DFT results

In experiments on unstrained GaAs (F-43m), the thermal conductivity is 46 W/(m K) (typical value) and the thermal conductivity is 46 W/(m K) (high resistivity). In experiments on unstrained GaAs (zincblende, F-43m), the thermal conductivity is 44 W/(m K) (298 K).
Q: What does GGA-PBEsol give for zinc-blende gallium arsenide (F4̄3m, cubic) (-1.5% biaxial strain in the (111) plane)?
A: The min. optical phonon freq. at Γ (imag. as negative) is 271.8 cm-1, the orientation-averaged phonon thermal conductivity at 300 K is 37.86 W/m-K, the lattice thermal conductivity κ⊥ (normal to c) at 300 K is 37.71 W/m-K, the c-axis lattice thermal conductivity at 300 K is 38.14 W/m-K and the Tr(κL)/3 at 300 K with zero isotopic mass variance is 38.75 W/m-K.